ωB97X-D3(BJ) predicts that the gas-phase proton-transfer reaction WO(NH₂)Cl₃ + NH₃ → WO(NH₂)₂Cl₂ + HCl has an interatomic distance R(W-N) of the newly created bond in the first product of 1.92 Å, a BO_Mayer(W–N) of the new bond in product 1 of 1.27, a Hirshfeld stockholder charge on the first product's tungsten atom of 0.72 e, a new H–Cl bond length in the second product of 1.28 Å and a MBO of the newly formed H–Cl bond in product 2 of 0.99.